Calculated properties

Formula, Symmetry, Case, Method, NQCC of ¹¹⁵In [MHz], η, Voronoi spin population of the atom [electrons], Local p-channel spin population (PAW-sphere projection) [electrons], d-projected spin magnetization within the atom's PAW sphere [electrons]
bixbyite indium sesquioxide, Ia-3, "pair made of a Mg-on-In substitution and a N-on-O substitution (Mg_In–N_O), charge +2, spin 1, on the In site with 6 O at a mean 2.19 Å, about C1 symmetry, nucleus: In with 5 O at 2.10 to 2.18 Å and 1 N at 2.51 Å, 2.51 Å from the atom with the most spin", DFT-HSE06, 200, 0.26, 0.018, 0.006, 0.009